| formula | symmetry | method | formation energy [eV/atom] |
|---|---|---|---|
| NH$_{4}$MnAs$_{3}$S$_{6}$ | R3, rhombohedral | r²SCAN | -0.38 |